Simulation summary

Formula	Space group	Functional	Result
O4SnTi	I4_1md, No. 109	r2SCAN meta-GGA	avg. Bader vol. (Ti) 6.9 Å^3; avg. Bader vol. (Sn) 9.8 Å^3; avg. Bader vol. (O) 12.7 Å^3
EuAgSeF	P4/nmm	r2SCAN meta-GGA	avg. Bader vol. (Ag) 19.1 Å^3; avg. Bader vol. (Eu) 18.8 Å^3; avg. Bader vol. (Se) 27.9 Å^3; avg. Bader vol. (F) 13.2 Å^3